{"compound": "the reaction Ru(cymene)(chd)* → Ru(cymene)* + chd* on Ru(0001) precovered with 5.0 H per nm²", "system": "1.59 nm² cell, chd: 1,3-cyclohexadiene, cymene: p-cymene", "method": "harmonic transition-state theory on RPBE//rev-vdW-DF2", "remark": "the search may have missed a lower arrangement of the layer; the path may rise further; any barrier to entering the layer is left out; only an estimate, as no saddle converged; may be too fast, as any rise to the separated fragments isn't counted", "decadic logarithm of the reactive sticking coefficient at 300 °C in the absence of blocking by the layer": -24.1}
{"compound": "TiN(100) (clean surface)", "system": "reaction Ru(tmm)(CO)3 → Ru(tmm)(CO)2* + CO* (Ru(tmm)(CO)3 = tricarbonyl(trimethylenemethane)ruthenium) at a full inhibitor layer of pivalic acid (bound by tBuCOOH → C5H9O2* + ½ H2; 3.9 per nm²), at a gas pressure of 10 Pa, in a 1.78 nm² simulation cell", "method": "transition-state theory on optB88-vdW//r2SCAN+rVV10", "remark": "not checked against measurements; from a constrained structure, not a true saddle; its electronic state is in doubt; the reference layer relaxed to a lower form; with estimated vibrations", "Arrhenius activation energy for reaction from the adsorbed state (250 °C) [eV]": 5.83, "decadic logarithm of the rate coefficient in s⁻¹ for reaction out of the adsorbed state at 250 °C": -44.9}
{"compound": "amorphous SiO2 surface with an OH density of 4.1 nm⁻²", "system": "reaction O-H* + HfCp(OMe)3 → O-Hf(C5H5)(OMe)2* + MeOH (HfCp(OMe)3 = (cyclopentadienyl)trimethoxohafnium) at a full inhibitor layer of bis(dimethylamino)dimethylsilane (bound by SiMe2(NMe2)2 + H* → SiC4H12N* + C2H7N; 2.1 per nm²), less one molecule per cell,, 1.45 nm² surface unit cell", "method": "r2SCAN+rVV10", "remark": "one patch of a glass that a learned potential made; the reference layer relaxed to a lower form; the slab has a lower form", "shorter of the two reacting H-O distances at the TS [Å]": 1.15, "transition-state H-O distance of the reacting pairs, longer of the two [Å]": 1.26, "shorter of the two reacting Hf-O distances at the TS [Å]": 2.12, "transition-state Hf-O distance of the reacting pairs, longer of the two [Å]": 2.33}
{"compound": "Au4 cluster on Cu(111)", "system": "most stable structure located, not reacted with the substrate", "method": "r2SCAN+rVV10", "remark": "this method missed its lab check; a larger cell may hold a lower, longer shape", "E_b = [n E_adatom/slab − E_cluster/slab − (n − 1) E_slab]/n [eV]": 0.14, "detachment energy of one atom to an isolated adatom [eV]": 0.17, "ΔE per atom relative to bulk metal [eV]": 0.22, "average energy per atom needed to remove all atoms of the cluster from the surface to vacuum as free atoms [eV]": 3.60, "splitting energy into 2-atom + 2-atom adsorbed clusters [eV]": 0.42}
{"compound": "amorphous In-Ga-Zn oxide (In:Ga:Zn = 3:1:1)", "system": "O atom (neighbours In at 2.05 Å (which has 5 O), In at 2.11 Å (4 O), In at 2.13 Å (5 O); 3.69 Å from the defect) at an O vacancy holding one H (charge 0; as H on metal; the missing O was bonded to 3 In; nearest metals In at 1.9 Å, In at 2.1 Å, In at 2.5 Å, Zn at 2.6 Å and In at 3.6 Å)", "method": "r²SCAN", "remark": "not checked against measurements; a learned potential made the glass; this form is never the stable one in HSE06", "one-third of the trace of the ¹⁷O hyperfine tensor [MHz]": -25.4, "principal value of A(¹⁷O) with the smallest magnitude [MHz]": -16.2, "principal ¹⁷O hyperfine coupling constant of intermediate magnitude [MHz]": -16.4, "¹⁷O hyperfine coupling A_zz (largest-magnitude principal value) [MHz]": -43.6}
{"compound": "polar orthorhombic (Pca21) ZrO2 with Sc on 6.25% of the cation sites and compensating vacancies on 1.56% of the O sites", "system": "(111) film, 0% biaxial strain, one Zr30Sc2O63 SQS", "method": "r2SCAN+rVV10", "effective CN of Sc": 6.2, "mean bond distance of Sc to its bonded neighbours [Å]": 2.139, "effective CN of Zr": 6.7, "mean bond distance of Zr to its bonded neighbours [Å]": 2.143, "effective CN of O": 3.4, "mean bond distance of O to its bonded neighbours [Å]": 2.142}
{"compound": "a C dangling bond (backed by three C) near the interface of SiO2 on diamond(111)", "system": "0.8 Å into the diamond from interface 2, total charge 0, reaction: C• + H2 → C-H + H", "method": "RPBE", "remark": "one path at one site in one model; not checked against measurements", "energy of the reaction-path starting point relative to the neutral dangling bond and H2 at infinite separation [eV]": 1.16, "transition-state energy, E_TS, with the bare neutral dangling bond and H2 in the gas phase as the energy zero [eV]": 1.17, "final-state energy relative to the isolated neutral dangling bond and gas-phase H2 [eV]": 1.00, "E(separated products) − E(separated reactants) [eV]": 0.32}
{"compound": "the first intermediate in the aqueous cleavage of the Si-O bond of Si(OH)3-OTi(OH)3 (a cluster model of a silicate of Ti) by acid hydrolysis with H3O⁺", "system": "3 further explicit waters, etchant at 1 mol/L, associative path; at this point: adduct", "method": "ωB97M-V/SMD//B3LYP-D4", "Wiberg index of the scissile Si–O bond to the leaving group": 0.67, "IAO charge on the central Si atom [e]": 1.89, "charge of the departing O atom in the intrinsic atomic orbital basis [e]": -0.81}